Crystal  Space group  System  Method  Remark  Result
GaN  P63mc  wurtzite structure, under a constant hydrostatic tension of 2 GPa, in tension along [0001], other stresses relaxed, stress and strain counted from the hydrostatic state  r2SCAN  not checked against measurements  theoretical tensile strength, taken at the first true-stress peak 32.1 GPa; critical engineering strain εc at peak tensile stress 13.2 %
the Σ5 (310)[001] symmetric tilt grain boundary in bcc Mo  -  pulled along its normal at 0 K with the lateral lattice held, 52-site bicrystal 5.2 Å across at its narrowest with boundaries 13 Å apart, 450 eV cutoff  PBEsol  not checked against measurements; usually a few % past an instability  ideal tensile strength (maximum normal stress) 31.3 GPa
cubic InP  F-43m, cubic  uniaxial tension along [100] superimposed on a constant hydrostatic tensile stress of 2 GPa, other stress components relaxed, stress and strain relative to the hydrostatic state  HSE06 on r2SCAN geometries  not checked against measurements  theoretical tensile strength (estimated at the strain of the r2SCAN stress peak) 19.7 GPa
AlN  P63mc  ordered alloy with Ga on 1 of 8 Al sites, wurtzite structure, neutral Al7GaN8 cell of symmetry P3m1, in tension along [0001], other stresses relaxed  PBEsol  not checked against measurements; earlier instabilities weren't tested  theoretical tensile strength, taken at the first true-stress peak 39.8 GPa; critical engineering strain εc at peak tensile stress 15 %; relative change in theoretical tensile strength σth vs. the pure host -3.1 %
MoP  P-6m2  WC-type structure, in tension along [2-1-10], other stresses relaxed  RPBE  the same calculation in r2SCAN missed its lab check  theoretical tensile strength, taken at the first true-stress peak 21.1 GPa
cubic NbN  Fm-3m, cubic  tensile axis ∥ [100], all other σij = 0  PBEsol  the same calculation in r2SCAN missed its lab check; in r2SCAN the structure is unstable, or nearly so, even before it's strained; earlier instabilities weren't tested  theoretical tensile strength, taken at the first true-stress peak 31.9 GPa
GaAs  F-43m, cubic  ordered alloy formed by replacing 1 out of every 8 As atoms with C, Ga8As7C (F-43m), uncharged cell, stretched in the [111] direction with all other strains free to relax  RPBE  not checked against measurements; earlier instabilities weren't tested  theoretical tensile strength, taken at the first true-stress peak 8.68 GPa; critical engineering strain εc at peak tensile stress 12.5 %; relative change in theoretical tensile strength σth vs. the pure host -9.3 %
cubic W  Im-3m, cubic  tensile axis ∥ [100], all other σij = 0  PBEsol  the same calculation in r2SCAN missed its lab check  theoretical tensile strength, taken at the first true-stress peak 29.9 GPa